Calculated properties

With HSE06 on r²SCAN geometries, we obtain for an O atom (bonded to 1 In, 1 Ga and 2 Zn; 3.36 Å from the defect) at an O vacancy (charge +2; the missing O was bonded to 1 In, 2 Ga and 1 Zn; nearest metals In at 2.3 Å, Zn at 2.4 Å, Ga at 2.6 Å, Ga at 2.7 Å and Ga at 3.1 Å) in amorphous In-Ga-Zn oxide (In:Ga:Zn = 3:2:1) (remark: such values missed their lab check; a learned potential made the glass) a C_Q(¹⁷O) of -2.65 MHz.

Calculations on substitutional fluorine on the oxygen site neighboring substitutional carbon on the oxygen site in m-zirconia (charge 0, spin 1/2, on the O site with 4 Zr at a mean 2.21 Å and the O site with 3 Zr at a mean 2.09 Å, about C1 symmetry, nucleus: O with 4 Zr at 2.14 to 2.30 Å, 2.75 Å from the atom with the most spin) with PBEsol on HSE06 geometries (remark: this charge is never the stable one) yield an isotropic hyperfine interaction with the oxygen-17 nucleus of -10.6 MHz, an anisotropic ¹⁷O hyperfine coupling constant b (A∥ = a + 2b) of -7.03 MHz and a spin density integrated over the atom's Voronoi cell of 0.048 electrons.

With HSE06, we obtain for substitutional boron on the silicon site neighboring substitutional aluminum on the silicon site in sinoite (disilicon dinitride oxide) (charge +1, spin 3/2, about C1 symmetry, nucleus: N with 2 Si at 1.77 Å and 1 Al at 1.90 Å, 2.99 Å from the atom with the most spin) a local p-channel spin population (PAW-sphere projection) of 0.492 electrons.

Calculations on the band of the twist of CH2 bonded to two C (the higher in wavenumber of 2 such; one mode per cell) at the reacting site after the step O-H* + Ir(MeCp)(chd) → O-Ir(chd)* + MeCpH (chd = 1,3-cyclohexadiene) on low-cristobalite SiO2(101) (single-silanol coverage: 4.9 nm⁻²) (A_cell = 1.6 nm²) with rev-vdW-DF2 (remark: not checked against measurements; the product may have lower forms) yield an integrated IR absorption intensity per cell, polarised along the surface normal of 0.2 km/mol.

With r2SCAN, we obtain for the Ia-3 phase of In2O3 with niobium incorporated at 1.56% of its indium sites (4.8×10²⁰ dopants per cm³) (ordered array of neutral impurities, 6 nearest-neighbor O, pure host's r2SCAN lattice, local symmetry 2, spin-orbit coupling neglected) (remark: not checked against measurements) a ratio of free-electron concentration to dopant concentration of 2.

Calculations on an isolated slab with 8 metal-atom layers built from bulk ferroelectric Pca21 Hf0.5Zr0.5O2 in the (011) orientation (polar c axis, alternating Hf and Zr planes, under -1.5% biaxial strain, clean surfaces) with one-shot HSE06 on r²SCAN+rVV10 orbitals and geometries (remark: this method missed its lab check; it may have no barrier to the lower form; only metastable; the k-mesh can miss a band edge) yield a bulk-referenced ionization potential of the positively polarized surface of 6.03 eV and an ionisation potential from the bulk valence band maximum at the negatively polarised face of 8.07 eV.

Calculations on substitutional palladium on the aluminum site in w-aluminum nitride (charge 0, spin 3/2, about C3v symmetry, nucleus: Al with 4 N at 1.89 to 1.91 Å, 4.98 Å from the atom with the most spin) with r²SCAN on HSE06 geometries yield an e²qQ/h of ²⁷Al of 2.41 MHz and a spin density integrated over the atom's Voronoi cell of 0.003 electrons.

With HSE06-D3(BJ)//r²SCAN+rVV10, we obtain for the reaction Zn(C2H5)2(g) → ZnC2H5* + C2H5* (dissociative adsorption; ZnC2H5 goes to the As atom and C2H5 to the In atom) at a threefold atom at the trench's edge and the dimer atom that it bears (bare In and bare As) on InAs(001)-β2(2×4), clean (lateral cell area of 2.96 nm²) (remark: r2SCAN+rVV10 missed its lab check on barriers) a surface reaction barrier from the adsorbed reactant, E_act of 0.42 eV, a transition-state energy relative to the separated reactants of -0.84 eV, a barrier for the reverse reaction of 0.58 eV and an overall energy barrier (largest rise from any state to a later one) of 0.42 eV.

With HSE06 on r²SCAN geometries, we obtain for a Ga atom (bonded to 4 O; 2.78 Å from the defect) at an O vacancy holding one H (charge -1; as H on metal; the missing O was bonded to 1 In, 2 Ga and 1 Zn; nearest metals Zn at 2.1 Å, In at 2.2 Å, Ga at 2.2 Å, Ga at 2.8 Å and Zn at 3.1 Å) in amorphous In-Ga-Zn oxide (In:Ga:Zn = 1:4:1) (remark: such values missed their lab check; a learned potential made the glass; it may ionize in a larger cell; metals trap two of the electrons, and in HSE06 such forms are almost never as stable as charge +1) a nuclear quadrupole coupling constant C_Q of ⁷¹Ga of 18.5 MHz.

With DD-RSH-CAM, we obtain for substitutional vanadium on the tantalum site in orthorhombic tantalum(V) nitride (occupying 8f with 6 N neighbours at an average 2.09 Å) (remark: less sure for a partly filled d or f shell; this method missed its lab check) a trap level E_t − E_v (4+/3+) of 0.62 eV, a trap depth E_c − E_t (4+/3+) of 1.69 eV, a trap level E_t − E_v (3+/0) of 0.90 eV, a trap depth E_c − E_t (3+/0) of 1.41 eV, a trap level E_t − E_v (0/1−) of 1.13 eV and a trap depth E_c − E_t (0/1−) of 1.18 eV.

Calculations on Zn on La's site in hexagonal La2O3 (space group P-3m1) with r²SCAN with HSE06 band edges (remark: r2SCAN misplaces the host's 4f levels; the host's gap may be too narrow; this method missed its lab check) yield a trap level E_t − E_v (1−/3−) of 4.59 eV and a trap depth E_c − E_t (1−/3−) of 0.69 eV.

With HSE06-D3(BJ)//r²SCAN+rVV10, we obtain for the etch step (*Ge)(*GeH)2GeH + HCl(g) → (*GeH)2GeHCl + *GeH (HCl breaking the Ge-Ge back bond) on Ge(110):H (1 H per top Ge) (1.36 nm² slab model) (remark: r2SCAN+rVV10 missed its lab check on barriers) an E(TS) − E(adsorbed reactants) of 2.05 eV, a transition-state energy relative to the separated reactants of 1.87 eV, a reverse activation barrier of 1.88 eV and an overall energy barrier (largest rise from any state to a later one) of 2.05 eV.

With B3LYP-D4/C-PCM, we obtain for the aqueous oxidation of the Si-Si bond of SiH(SiH3)2-SiH3 (a cluster model of silicon) by HO2⁻ (1 further explicit water, etchant at 1 mol/L, multistep oxidation) (remark: this method missed its lab check; with so few waters the barrier may be far off) a Gibbs free energy at 25 °C of the upper point relative to the lower point (points taken from the ωB97M-V barrier) of 41.4 kJ mol⁻¹.

With r²SCAN molecular dynamics, we obtain for a recoil event initiated on the oxygen sublattice of IGZO (layered, Ga/Zn-ordered structure, axes b < a < c, bonded to 3 In and 1 Zn, 182-atom cell at 0 K, kicked along [-0.74 1 -0.52], 51° from pointing at a bonded neighbour, on a line that passes 0.7 Å from the Ga atom 3.8 Å ahead) (remark: may be off, as a trajectory didn't conserve energy well) a maximum kinetic energy of any atom other than the PKA at a recoil energy of 17.2 eV of 1.1 eV.

With PBEsol, we obtain for cleavage through a sheet of interstitial He in the (0001) plane of Co (space group P63/mmc) (4.78 He per nm² or 1 per 4 primitive cells of the plane, neutral cell, cut between atomic planes 1.98 Å apart, with He on the relaxed surface after cleaving) (remark: the guest has left the surface) a He Bader charge of 0.00 e and an atomic magnetic moment of helium of 0.00 μB.

With HSE06 on r²SCAN+rVV10 geometries, we obtain for a 4-layer stack of GaS in AbbA CaaC BccB CbbC stacking (sites lettered from the bottom, anions in capitals) (remark: not checked against measurements) an E_v(Γ) vs. top-surface vacuum level of -6.268 eV, a wavefunction weight on layer 1 from the bottom at the valence band edge E_v of 14 %, a wavefunction weight on layer 2 from the bottom at the valence band edge E_v of 38 %, a wavefunction weight on layer 3 from the bottom at the valence band edge E_v of 36 %, a wavefunction weight on layer 4 from the bottom at the valence band edge E_v of 12 % and a conduction band edge at M with respect to the vacuum level above the slab of -3.719 eV.

With TASK, we obtain for interstitial oxygen near the 4H-SiC(1-100)/SiO2 interface (depth 1.8 Å in 4H-SiC (interface 2), coordination 1C+1Si for q = +2, 3Si for q = -2) (remark: one site in one model; one charge is only metastable; the same calculation in HSE06 missed its lab check) a defect level (+2/+1) above E_V of 4H-SiC of -0.70 eV.

Calculations on an O atom (bonded to 3 Ga; 3.23 Å from the defect) at an O vacancy (charge +2; the missing O was bonded to 3 Ga; nearest metals Ga at 1.7 Å, Ga at 1.9 Å, Ga at 2.5 Å, Ga at 3.3 Å and Zn at 3.3 Å) in non-crystalline Ga-Zn oxide of metal composition Ga:Zn = 2:1 with LAK on r²SCAN geometries (remark: such values missed their lab check; a learned potential made the glass; includes a lasting rearrangement of the glass) yield a C_Q(¹⁷O) of 4.71 MHz.

Calculations on substitutional chromium on the gallium site in zinc-blende gallium phosphide (space group F-43m) (charge 0, spin 3/2, about C3v symmetry, nucleus: P with 4 Ga at 2.35 to 2.36 Å, 5.9 Å from the atom with the most spin, mean of 3 alike) with r²SCAN on HSE06 geometries (remark: the isotropic part lacks core polarization) yield an isotropic ³¹P hyperfine coupling constant of 8.27 MHz and a b(³¹P) (A∥ = a + 2b) of 0.52 MHz.

Calculations on Sb_2/m-HfO2(-111) with 2.3 terminal OH/nm² and 2.3 bridging OH/nm² (best structure from the search, no reaction with the substrate) with rev-vdW-DF2 (remark: the same calculation in r2SCAN+rVV10 missed its lab check) yield an E_b/n relative to isolated adatoms (positive = attractive) of 1.14 eV, an adatom detachment energy (one atom, final state an isolated adatom) of 2.28 eV and an E_b = (E_slab + n E_atom − E_cluster/slab)/n of 2.08 eV.

With PBE0-D3(BJ)//ωB97X-D3(BJ), we obtain for the Cl⁻ + LaCl2·THF channel in gas-phase DEA to the adduct LaCl3·THF (thf: tetrahydrofuran) (remark: not checked against measurements) a 0 K thermochemical threshold energy of 2.01 eV.

With CCSD(T)//ωB97X-D3(BJ), we obtain for the gas-phase dissociation Pt(CO)2(CNMe) → Pt(CO)2 + CNMe (CNMe: methyl isocyanide) (remark: not checked against measurements) a D_0 of 1.06 eV.

Calculations on substitutional manganese on the zirconium site in lead zirconate (space group Pbam) with HSE06 (remark: not converged with the cell's size; less sure for a partly filled d or f shell; the carriers may be the host's own; a charge may not be stable; the host's gap is unsure; this method missed its lab check) yield a trap level E_t − E_v (3+/0) of 0.33 eV and a trap depth E_c − E_t (3+/0) of 3.59 eV.

Calculations on dissolved In in V2N (space group P-31m) (rich limits set by the pure elements or spontaneous vacancies, ignoring other compounds) with r2SCAN (remark: not checked against measurements) yield a V-rich equilibrium activation enthalpy of interstitial diffusion, with its most stable site as the zero of energy of 5.73 eV and a N-rich equilibrium activation enthalpy of interstitial diffusion, with its most stable site as the zero of energy of 7.37 eV.

Calculations on substitutional carbon on the arsenic site in ordered Ga0.875Al0.125As (space group F-43m) (site 16e of an ordered alloy, neighbours 1×Al and 3×Ga, ⟨d⟩ = 2.45 Å) with HSE06 (remark: not checked against measurements) yield a maximum stable charge state of 0.00 e and a lowest stable net charge of -1 e.

With HSE06, we obtain for an O vacancy near the interface of HfO2/SiO2 on Si0.5Ge0.5(001) strained to Si (0.3 Å into the Si0.5Ge0.5 from interface 1, the upper (001) face of Si0.5Ge0.5 against SiO2, total charge 0, reaction: Si-Si + H2O → Si-OH + H-Si) (remark: one path at one site in one model; not checked against measurements) a transition-state energy relative to the isolated neutral site and gas-phase H2O of 1.85 eV and an E_FS relative to neutral site + H2O(g) of 0.23 eV.

Calculations on a single niobium adatom on a bare GaAs(110) surface (prior to any reaction with the substrate) with HSE06+D3(BJ)//r²SCAN+rVV10 (remark: the same calculation in r2SCAN+rVV10 missed its lab check) yield an energy gain on adsorption of an isolated atom, E(slab) + E(free atom) − E(adatom/slab) of 4.43 eV.

Calculations on an O atom (bonded to 1 In and 2 Ga; 2.80 Å from the defect) at an O vacancy (charge 0; the missing O was bonded to 3 Ga; nearest metals Ga at 1.6 Å, Ga at 2.0 Å, Ga at 2.1 Å, In at 3.3 Å and Ga at 3.4 Å) in amorphous In-Ga oxide (In:Ga = 1:2) with LAK on r²SCAN geometries (remark: such values missed their lab check; a learned potential made the glass; includes a lasting rearrangement of the glass) yield a C_Q(¹⁷O) of 4.43 MHz.

With DD-PBE0 on HSE06 geometries, we obtain for hydrogen in an interstitial position neighboring substitutional calcium on the aluminum site in corundum (alumina) (charge +1, spin 1/2, about C1 symmetry, nucleus: Al with 6 O at 1.79 to 2.03 Å, 2.01 Å from the atom with the most spin) an e²qQ/h of ²⁷Al of 5.12 MHz and a spin density integrated over the atom's Voronoi cell of -0.008 electrons.

With PBEsol, we obtain for Mo on Ta's site at the ⟨100⟩ edge dislocation in Ta (space group Im-3m) (Burgers vector ⟨100⟩, line along ⟨011⟩, glide plane (011), one defect per 9.3 Å of line) a Mo nearest-neighbour distance at the dislocation core of 2.60 Å, a net charge of Mo at the dislocation core from Löwdin population analysis of 0.02 e, a lowest-energy site to core center distance of 1.2 Å and an excess Voronoi volume of its most stable site in the clean dislocation core of -9.6 %.

Calculations on an O atom (bonded to 4 In at 2.10 to 2.46 Å) in In-Ga-Zn oxide (amorphous, 4:1:1 metal atomic ratio) (quenched, defect-free, sample ID 6) with r2SCAN (remark: such values missed their lab check; a learned potential made the glass; the sign means little, as η is near 1) yield a C_Q(¹⁷O) of -1.29 MHz and a quadrupole asymmetry parameter η of 1.

With PBE0-D3(BJ) on r²SCAN+rVV10 geometries, we obtain for one H2 molecule in Y2Si2O7 with an amorphous structure (at one cell's bottleneck, in a ring of 3 Y, 3 Si and 6 O atoms, centred 1.97 Å from the nearest atom of the undisturbed glass, closest contact H to O 1.90 Å) (remark: not checked against measurements; a learned potential made the glass) an overall permeation barrier along the optimal minimum-energy path (MEP) through the glass, referenced to the isolated gas species of 0.76 eV and a diffusion activation energy E_D (maximum along the most favourable pathway through the glass, measured from the most stable site) of 0.90 eV.